Relaxed structures from a DFT study of N on O's site next to Ti on Hf's site in HfZrO4 (Pc); polar orthorhombic phase, Hf and Zr in alternate (001) planes, on the O site with 2 Hf and 1 Zr at a mean 2.11 Å

They can include metastable forms, forms that only their symmetry keeps from distorting, and reference structures, such as a clean host or a free molecule. Many lattices were held, and may come from another functional. Learned potentials proposed many of the starting structures, and made any amorphous part.

A supercell with the defect (23 Hf, 1 N, 95 O, 1 Ti and 24 Zr atoms, net moment 1 μB), relaxed in HSE06:
144
Lattice="-5.2731 -10.1022 5.0861 -5.25 5.0511 -10.1482 5.2808 -5.0511 -10.1641" pbc="T T T"
Zr -0.122 -1.19 -17.8
O -1.402 -4.871 -16.504
O -1.391 0.137 -16.481
N -0.659 -2.354 -15.904
Hf -2.416 -6.206 -15.233
Ti 0.255 -3.911 -15.194
Hf -2.45 -1.173 -15.193
O -3.786 -5.215 -13.964
O -1.11 -4.846 -14.02
O -1.166 0.165 -13.965
O -3.816 -0.169 -13.949
O 0.7 -2.898 -13.489
O -4.539 -7.915 -13.423
O -1.905 -7.212 -13.429
O -4.545 -2.865 -13.429
O -1.949 -2.14 -13.356
Zr -2.762 -8.904 -12.682
Zr -5.404 -6.237 -12.677
Zr -0.124 -6.219 -12.71
Zr -2.762 -3.855 -12.68
Zr 2.489 -3.869 -12.703
Zr -0.134 -1.212 -12.691
Zr -2.768 1.185 -12.674
O -4.047 -10.314 -11.398
O -1.411 -9.927 -11.408
O -4.033 -5.234 -11.405
O 1.235 -5.231 -11.408
O -1.395 -4.872 -11.432
O 3.861 -4.869 -11.421
O -4.031 -0.186 -11.391
O -1.396 0.181 -11.405
O -3.344 -7.914 -10.875
O -5.982 -7.267 -10.881
O -0.712 -7.251 -10.887
O -3.342 -2.859 -10.863
O 1.908 -2.839 -10.91
O -5.981 -2.204 -10.874
O -0.709 -2.203 -10.87
O -3.342 2.202 -10.886
Hf 0.187 -8.92 -10.15
Hf -2.435 -6.231 -10.155
Hf 2.825 -6.224 -10.157
Hf -2.45 -11.289 -10.139
Hf -5.074 -8.934 -10.141
Hf -5.071 -3.873 -10.136
Hf 0.196 -3.874 -10.146
Hf -2.438 -1.175 -10.141
Hf -5.069 1.177 -10.143
O -3.817 -10.285 -8.88
O -1.185 -9.929 -8.89
O -3.815 -5.233 -8.885
O 1.455 -5.228 -8.886
O -6.446 -4.88 -8.878
O -1.183 -4.878 -8.899
O 4.083 -4.868 -8.902
O -3.815 -0.182 -8.853
O -6.447 0.182 -8.887
O -1.184 0.176 -8.883
O -4.552 -7.923 -8.352
O 0.715 -7.918 -8.353
O -1.918 -7.235 -8.356
O 0.721 -2.87 -8.355
O -1.914 -2.186 -8.351
O -4.529 2.197 -8.384
O -1.924 -12.281 -8.343
O -7.179 -7.24 -8.346
O 3.357 -7.232 -8.347
O -4.557 -2.867 -8.342
O -7.184 -2.176 -8.345
Zr -0.147 -11.286 -7.609
Zr -2.781 -8.918 -7.605
Zr 2.494 -8.925 -7.62
Zr -5.41 -6.241 -7.599
Zr -0.147 -6.236 -7.609
Zr -8.041 -3.858 -7.592
Zr -2.785 -3.863 -7.61
Zr 2.491 -3.87 -7.602
Zr -5.416 -1.169 -7.583
Zr -0.149 -1.187 -7.609
Zr -2.8 1.194 -7.572
O -4.044 -10.284 -6.329
O 1.221 -10.271 -6.339
O -1.41 -9.92 -6.332
O -9.307 -5.225 -6.315
O -4.043 -5.228 -6.328
O 1.218 -5.229 -6.328
O -6.677 -4.875 -6.322
O -1.414 -4.872 -6.336
O -4.089 -0.14 -6.276
O -1.425 0.169 -6.329
O -0.722 -12.297 -5.799
O -3.352 -7.902 -5.8
O 1.946 -7.898 -5.802
O -5.986 -7.25 -5.784
O -0.709 -7.251 -5.8
O 1.918 -2.857 -5.801
O -8.617 -2.837 -5.793
O -3.358 -2.838 -5.806
O -5.989 -2.207 -5.797
O -0.719 -2.2 -5.798
O -3.378 2.167 -5.737
Hf 0.189 -13.965 -5.074
Hf -2.45 -11.279 -5.072
Hf -5.084 -8.932 -5.064
Hf 0.189 -8.925 -5.068
Hf -7.715 -6.23 -5.055
Hf -2.449 -6.229 -5.069
Hf -5.081 -3.874 -5.065
Hf 0.179 -3.871 -5.069
Hf -2.453 -1.178 -5.057
O -3.821 -10.279 -3.806
O -1.182 -9.928 -3.812
O -9.082 -5.215 -3.797
O -3.824 -5.23 -3.808
O -6.455 -4.872 -3.799
O -1.193 -4.877 -3.812
O -3.806 -0.192 -3.788
O -1.185 0.176 -3.809
O -1.927 -12.289 -3.278
O -4.562 -7.921 -3.266
O -1.927 -7.235 -3.275
O -4.555 -2.868 -3.275
O 0.708 -2.866 -3.274
O -1.921 -2.186 -3.271
O -7.203 -7.231 -3.248
Zr -2.789 -8.915 -2.524
Zr -5.426 -6.24 -2.52
Zr -0.157 -6.238 -2.527
Zr -2.789 -3.867 -2.527
Zr -0.149 -1.183 -2.527
O -1.419 -9.928 -1.252
O -1.417 -4.873 -1.258
O -4.054 -10.283 -1.248
O -4.057 -5.229 -1.25
O -3.366 -7.9 -0.719
O -6.011 -7.266 -0.717
O -3.355 -2.853 -0.715
O -0.725 -2.198 -0.716
Hf -2.455 -11.281 0.014
Hf -5.089 -8.928 0.017
Hf -2.456 -6.228 0.01
O -3.827 -10.278 1.276
O -3.833 -5.231 1.269
O -4.569 -7.919 1.807
